Simulation summary

* C16H19OP (No. 7): r2SCAN+rVV10 shifted to the HSE06 gap long-wavelength index of refraction 1.74, optical permittivity ε_opt 3.01, refractive index at 589 nm 1.77, birefringence Δn at long wavelengths 0.110, optical anisotropy Δn (589 nm) 0.121, Abbe coefficient 27
* NbFe4B2 (Cmmm): r2SCAN avg. Bader charge (Nb) 1.44 e, avg. Bader charge (Fe) 0.09 e, avg. Bader charge (B) -0.90 e
* BaCl8Gd2 (No. 12): HSE06 calculated bandgap energy 5.1 eV
* Ba2OS (Pnma): r2SCAN+rVV10 shifted to the HSE06 gap long-wavelength index of refraction 1.99, optical permittivity ε_opt 3.97, refractive index at 589 nm 2.07, birefringence Δn at long wavelengths 0.023, optical anisotropy Δn (589 nm) 0.037, Abbe coefficient 17
* AgAs2Ga3Se2 (No. 115): r2SCAN ab-plane effective electron mass 0.063 m_e, me* along c 0.11 m_e
* Tl5BiS4 (C2/m): r2SCAN+rVV10 number of electrons in occupied 3p states per S atom 4.6, centre of gravity of the occupied S 3p states with respect to the top of the valence band -2.35 eV
* CoSbTe (Pmn21): r2SCAN (remark: metallic, and in good metals electrons carry most of the heat) κel at 300 K from the Wiedemann–Franz relation 27 W/(m K), bulk-to-shear modulus ratio 1.39, compressional wave velocity 4.90 km s⁻¹, speed of sound (transverse waves) 2.97 km s⁻¹, Debye-averaged speed of sound 3.28 km s⁻¹, Debye temperature TD 355 K, amorphous limit of the lattice thermal conductivity 0.79 W/(m K)
* PdRu2Sc3 (No. 123): r2SCAN unscreened intraband plasma energy 4.80 eV, minimum unscreened plasma energy over polarizations 4.65 eV, −Re(ε)/Im(ε) at a wavelength of 633 nm 0.11, opaque-surface solar absorptance α_sol 42 %, luminous transmittance of a 10 nm thick film 35 %, mean interband ε″ (800–2500 nm) 31